Simulation summary

crystal  space group  system  theory  remark  result
α-Al2O3  -  C(O)-H(i), charge +1, C1 symmetry, local vibrational mode: the highest of 3, mainly a stretch of C-H  PBEsol at r2SCAN's lattice  -  harmonic wavenumber ν̃ 3036 cm-1
(2×1) reconstruction of clean Si(001)  -  band of the wag of SiH2 bonded to two Si (mixed with the twist of SiH2 bonded to two Si; one mode per cell) at the reacting site after the step Si2H6(g) → Si2H5* + H* (at the two atoms of one dimer (bare Si and bare Si)), cell covering 2.4 square nanometres  PBEsol  not checked against measurements; the product may have lower forms; rough, from few k-points  per-cell infrared absorption intensity summed over x and y in the surface plane 330 km/mol
amorphous multicomponent oxide with In, Ga and Zn cations in a mole ratio of 3:1:1  -  O atom (neighbours In at 2.10 Å (which has 5 O), In at 2.16 Å (4 O), In at 2.26 Å (6 O), In at 2.45 Å (6 O); 2.27 Å from the defect) at an O vacancy (charge +2; the missing O was bonded to 3 In; nearest metals In at 2.1 Å, In at 2.2 Å, In at 2.3 Å, In at 3.2 Å and In at 3.3 Å)  r2SCAN with a full core hole  such values missed their lab check; a learned potential made the glass  defect-induced shift of the same atom's O K-edge onset -0.53 eV; O K-edge XANES centroid shift (same atom, with defect minus without) -0.01 eV
gas-phase dissociation BCl(NMe2) → B(NMe2) + Cl  -  -  B2GP-PLYP-D3(BJ)//ωB97X-D3(BJ)  not checked against measurements  BDE at 0 K 3.78 eV
surface reaction Mo(NH)F6(ads) + H(ads) → Mo(NH)F5(ads) + HF(ads) on Mo/N-terminated β-Mo2N(001)  -  -  optB88-vdW//rev-vdW-DF2  this method puts whole depositions too far uphill  energy change of the surface reaction, each species adsorbed on its own 0.11 eV
electron-impact dissociative attachment of CHF2O gas forming HCOF and F⁻  -  parent molecule: difluoromethoxy radical  r2SCAN-D4//ωB97X-D3(BJ)  not checked against measurements  thermochemical threshold at 0 K -1.97 eV
NaSb3Zn4  P6_3/mmc  r²SCAN geometry  HSE06 + Boltzmann transport with a constant mean free path  not checked against measurements; its Fermi surface is small, so slight doping could change this greatly; it has a gap, or nearly one, in some functional, so may be no metal  [ρ(B) − ρ(0)]/ρ(0) (orbital, B ⊥ J, mean of three axes, Bλ = 100 T nm) 9.6 %; [ρ(B) − ρ(0)]/ρ(0) (orbital, B ⊥ J, mean of three axes, Bλ = 1000 T nm) 250 %; ordinary (orbital) longitudinal magnetoresistance averaged over three axes at a field–mean-free-path product of 100 T nm 3.3 %; ordinary (orbital) longitudinal magnetoresistance averaged over three axes at a field–mean-free-path product of 1000 T nm 10 %
melt-quenched amorphous InGaZnO4 (quench rate 3 K/ps)  -  Zn atom (bonded to 4 O; 3.79 Å from the defect) at an O vacancy (charge +2; the missing O was bonded to 1 In and 2 Ga; nearest metals Ga at 2.2 Å, In at 2.5 Å, Ga at 2.7 Å, Ga at 3.2 Å and In at 3.7 Å)  r2SCAN  not checked against measurements; a learned potential made the glass; includes a lasting rearrangement of the glass; without the cell's charged background, about 0.2 eV higher per unit of positive charge; with the core hole its sign may differ  initial-state Zn 1s core-level shift (CLS) from the mean Zn binding energy in the defect-free film -0.45 eV; defect-induced initial-state shift in the Zn 1s binding energy of the same atom -0.21 eV
gas-phase reaction Mg(dmap)2 + H2O → Mg(OH)(dmap) + Hdmap  -  dmap: 1-dimethylamino-2-propoxo  ωB97M(2)//PBE0-D3(BJ)  not checked against measurements; the saddle lies below the separated products; the reactants first form a complex; the barrier from the reactants' complex may be much higher  ΔH^‡ at 298 K for one step, referenced to isolated reactants -70.3 kJ mol⁻¹
rupture of the Si–N linkage upon HF2⁻ attack on SiF3–NHSi(OH)3 (a molecular model of silicon nitride) in aqueous media  -  associative pathway, 3 additional explicit waters, etchant concentration 1 mol/L  LC-ωPBE-D3(BJ)/SMD//B3LYP-D4  this method missed its lab check; the change with temperature is unreliable; ωB97M-V's Si-N barriers are far below those from measured etch rates  log₁₀(k_TST/s⁻¹) per bond (80 °C, [etchant] = 1 M) 8.0
the gas-phase dissociation Re(OMe) → Re + OCH3  -  -  CCSD(T)//ωB97X-D3(BJ)  not checked against measurements  BDE at 0 K 2.72 eV
B_Ga–Sc_Ga complex at a (10-10)-oriented 180° domain wall in wurtzite-phase GaN  -  IDB* zigzag wall, q = 0, defect sites (0.333, 0.667, 0) and (-0.667, -0.333, 0) in the paraelectric reference cell, 99 Å² of wall per defect, wall kept planar as it moves  r2SCAN on r2SCAN+rVV10 geometries  not checked against measurements  Ea for domain-wall motion past the defect (overall, easy direction) 3.681 eV; ΔE_barrier for the DW to pass the defect, overall, harder direction 3.681 eV; ΔE‡ for motion of the undefected domain wall, same area of wall 3.418 eV
clean RuAl(110)  -  C atom (bonded to 3 H and N; one of 6 alike) of intact adsorbed SiH(NMe2)3, coverage = 1.00/nm2  r2SCAN ΔSCF on r2SCAN+rVV10 geometries  not checked against measurements; at best metastable, as a reacted form is lower  initial-state part of the C 1s shift (relative to C bonded to 3 H and N in gaseous SiH(NMe2)3, after adding the adsorbate-free surface's work function) 1.73 eV
(1,5-cyclooctadiene)dimethylplatinum adsorbed on α-cristobalite SiO2(101) with 4.9 single silanols per nm²  -  molecularly adsorbed at 0.61 per nm²  HSE06-D3//r2SCAN+rVV10  the same calculation in r2SCAN+rVV10 missed its lab check  energy of adsorption, negative when adsorption is favorable -1.01 eV
amorphous multicomponent oxide with In, Ga and Zn cations in a mole ratio of 2:1:1  -  O atom (bonded to 2 In and 1 Ga; 2.68 Å from the defect) at interstitial H (charge -1; as a hydroxyl; nearest metals In at 2.5 Å, Zn at 2.5 Å, In at 2.6 Å, In at 2.6 Å and Zn at 2.7 Å)  HSE06 on r2SCAN geometries  such values missed their lab check; a learned potential made the glass; metals trap two of the electrons, and in HSE06 such forms are almost never as stable as charge +1  oxygen-17 quadrupolar coupling C_Q 5.86 MHz
bare C54-TiSi2(001)  -  Si atom (in C3H9Si; bonded to 3 C, and to Si of the surface) of reacted SiMe3Cl (split into C3H9Si (on Si and Ti) and Cl (on Ti)), coverage 0.64 per nm²  r2SCAN ΔSCF on r2SCAN+rVV10 geometries  not checked against measurements; the thin slab distorts; the surface is metastable, as it has a lower form; other products may be lower  Si 2p3/2 core-level shift relative to Si bonded to 3 C and Cl in gas-phase SiMe3Cl (adsorbate-free surface's work function added) -3.08 eV; initial-state part of the Si 2p3/2 shift (relative to Si bonded to 3 C and Cl in gaseous SiMe3Cl, after adding the adsorbate-free surface's work function) -0.50 eV; final-state (screening) part of the Si 2p3/2 shift (relative to Si bonded to 3 C and Cl in gaseous SiMe3Cl, after adding the adsorbate-free surface's work function) -2.58 eV
polar orthorhombic (Pca21) Hf0.5Zr0.5O2 with Gd on 6.25% of the cation sites and compensating vacancies on 1.56% of the O sites  -  stress-free, one quasi-random Hf15Zr15Gd2O63 cell, uniform polarization reversal with oxygen crossing the cation planes, through Pbcm  PBEsol  not checked against measurements  energy barrier to polarisation reversal, ΔEb 144.6 meV per formula unit; energy of the switched state referenced to the as-built state, dopants staying on the same sites 3.7 meV per formula unit; half the switched polarization along c 66.1 μC cm⁻²
activated complex in the gas-phase reaction between TiCl4 and cyclic CH2SiH2CH2SiH2 yielding Ti(CH2SiH2CH2SiH2Cl)Cl3  -  singlet path; second reactant: a molecular model of a carbosilane ring of two Si; surface modeled: a low-k organosilicate  ωB97X-D3(BJ)  another of the model's groups binds in the highest saddle, which may lie too low  d(Ti–Cl) of the breaking bond 2.44 Å; bond order (Mayer) of the Ti–Cl bond undergoing cleavage 0.66; d(Si–C) of the breaking bond 2.24 Å; bond order (Mayer) of the Si–C bond undergoing cleavage 0.49; d(Ti–C) of the forming bond 2.17 Å; forming-bond Ti-C Mayer BO 0.76
the gas-phase dissociative ionization e⁻ + SnCl3(NSi2H6) → SnCl2(NSi2H6)⁺ + Cl + 2 e⁻  -  -  PBE0-D3(BJ)//ωB97X-D3(BJ)  not checked against measurements  thermochemical threshold at 0 K 11.48 eV
nitrogen-on-oxygen substitutional defect in amorphous indium-gallium-zinc oxide (In:Ga:Zn molar ratio of 1:2:1)  -  local environment of the original O: Ga–O 1.95 and 1.98 Å, Zn–O 2.03 Å, In–O 2.16 Å  r2SCAN  a learned potential made the glass; not checked against measurements, and a related check on crystals missed; a single hole may be bound too weakly; one site in one model  defect correlation energy U_eff -0.55 eV
polar Pca2₁ orthorhombic HfO2  -  (101) film, +2% biaxial strain, lowest-barrier unconstrained switching path found, 32 f.u.  HSE06 on r2SCAN+rVV10 geometries  -  theoretical bandgap (at the transition state) 6.04 eV
Ga + Ge system (two neutral atoms in free space)  -  lowest state found, impact parameter b = 0, vs. Ecm  scalar-relativistic r2SCAN  not checked against measurements  distance of closest approach at 1000 eV 0.575 Å; distance of closest approach at 3000 eV 0.4003 Å
gas-phase dissociation GeHMeCl2 → GeHCl2 + CH3  -  -  B2GP-PLYP-D3(BJ)//ωB97X-D3(BJ)  not checked against measurements  BDE at 0 K 3.35 eV
gaseous AlH2(NHMe)⁻  -  doublet, anion of: dihydrido(methylamido)aluminium  ωB97X-D3(BJ)  the ion is at best metastable  Al–H distance (center to ligand) 1.632 Å; R_Al–N 1.854 Å; H–Al–H interatomic angle 115 °; ∠H–Al–N 109 °